Calculated properties

## Rh2Sn3Pb (Fmm2)
TPSS results
remark: doubtful: it includes the strain energy of another functional's geometry
formation energy: -0.4 eV per atom

## Ga6AlAs7 (I-4m2, #119)
TM results
remark: doubtful: it includes the strain energy of another functional's geometry
formation energy: -0.3 eV per atom

## SrPd2GeP (I4mm, #107)
HSE06 results
remark: doubtful: it includes the strain energy of another functional's geometry
formation energy: -0.9 eV per atom

## NaScSe2 (P-3m1, #164)
r2SCAN results
formation energy: -1.8 eV per atom

## GaAl6P7 (I-4m2, #119)
r2SCAN results
formation energy: -0.7 eV per atom

## HfAsN (P4/nmm, #129)
PET-MAD-S 1.6 (machine-learned potential) results
formation energy: -1.3 eV per atom

## Sc2InAlN4 (P4mm, #99)
r2SCAN results
formation energy: -1.3 eV per atom

## RuPdZn2 (P4/mmm, #123)
r2SCAN results
formation energy: -0.2 eV per atom

## SrCr2C2 (I4/mmm, #139)
HSE06 results
formation energy: 0.2 eV per atom

## SrNiO3 (P63mc, #186)
r2SCAN results
formation energy: -1.9 eV per atom

## BaMgNa2V2O8 (P-3)
SCAN+rVV10 results
formation energy: -2.9 eV per atom

## Ba2SrSc (Pmmm, #47)
r2SCAN results
formation energy: 0.3 eV per atom